First-principles data

| Formula | Symmetry | Case | Theory | Result |
|---|---|---|---|---|
| HfTaAl2 | Cmmm | - | DFT-PBEsol | ρ(300 K) 19.7 micro-ohm cm |
| SnSi5 | Imm2 | -4.5% uniaxial strain along [001] | PET-OMAD-S (machine-learned potential) | energy difference ΔE with respect to the unstrained lattice 10.02 meV atom⁻¹; σ (uniaxial, tension positive) -2.982 GPa |
| HfZr2WN4 | Pmm2 | - | SevenNet-0 (machine-learned potential) | formation energy from the elements -1.27 eV per atom |
| SrCu2GeSi | I4mm | on the lattice of SrAg2GeSi | MS-PBEl | N(E) within ~0.2 eV of EF 0.356 states/eV per atom |
| Mg3ZnSe4 | R-3m | - | PET-OMAD-S (machine-learned potential) | volume 19.8 A^3/atom |
| ordered Cd0.5Hg0.5Se | Cm | +1.5% biaxial strain in the (001) plane | DFT-PBEsol | volume 28.8 A^3/atom |
| Ga4NSbPAs | I-4 | - | DFT-PBEsol | formation energy from the elements -0.19 eV per atom |
| ordered Mg0.25Cd0.75O | Pmmm | - | HSEsol | calculated minimum direct band gap 1.433 eV |
| LaSi3Ge2 | Imm2 | - | DFT-PBEsol | longitudinal sound velocity vl (polycrystalline) 5.176 km s⁻¹; polycrystalline transverse sound velocity 2.879 km s⁻¹; θD from elastic constants 357.9 K |
| CdHgZn2Se4 | I-4 | - | DFT-HSE06 | lowest zone-centre optic mode frequency (negative when imaginary) 42.05 cm⁻¹ |
| AlSb3S2Se4 | Cm | - | DD-r²SCANH+SOC | calculated minimum direct band gap 2.307 eV |
| AlIn2P3 | P6322 | - | DFT-PBEsol | N(E) within ~0.4 eV of EF 0.335 states/eV per atom; ω_max(Γ) of the simulation cell 298.9 cm⁻¹ |
| Pt3CuAl2 | P3m1 | +1.2% biaxial strain in the (0001) plane | DFT-r2SCAN | strain perpendicular to the (0001) plane -0.975 % |
| GaAlP2 | Pmm2 | - | r²SCAN+D3(BJ)-ATM | volume 20.2 A^3/atom |
| YSc2Rh3 | P4/mmm | - | HISS+SOC | calculated band gap 0.00 eV |
| CaCrMnP2 | I-4m2 | +1.5% biaxial strain in the (100) plane | PET-OMat-S (machine-learned potential) | energy difference ΔE with respect to the unstrained lattice 2.197 meV atom⁻¹; ⟨σ∥⟩ (tension positive) 1.461 GPa |
| CsNaMnTe2 | I-4m2 | - | DFT-r2SCAN | magnetization M 1.00 μB/atom |
| Li2RbPSe2S2 | Fmm2 | - | r²SCAN+D4 | hole conductivity effective mass (directional harmonic mean) 1.505 m0; ω_max(Γ) of the simulation cell 544.0 cm⁻¹; alloy formation enthalpy from the I-42m parent compounds Li2RbPS4 and Li2RbPSe4 4.027 meV atom⁻¹ |
| Ag3HfF7 | Cm | - | DFT-r2SCAN | formation energy from the elements -2.50 eV per atom |
| HfPdGeSi | Pmn21 | - | vdW-DF-cx | N(E) within ~0.2 eV of EF 0.385 states/eV per atom |
| MgSc3Pd2 | P4/mmm | - | DFT-r2SCAN | a 3.375 Å; unit-cell edge length c 10.29 Å; ρ_calc 5.272 g/cm^3; mean nearest-neighbour (NN) spacing 2.889 Å |
| GaZn2SbSO5 | P1 | - | DFT-r2SCAN | formation energy from the elements -1.41 eV per atom |
| B2 PtAl | Pm-3m | - | PET-OMAD-S (machine-learned potential) | volume 14.3 A^3/atom |
| Cd2HgZn3Te6 | P3m1 | - | MACE-MPA-0+D3(BJ) (machine-learned potential) | lowest zone-centre optic mode frequency (negative when imaginary) 17.04 cm⁻¹ |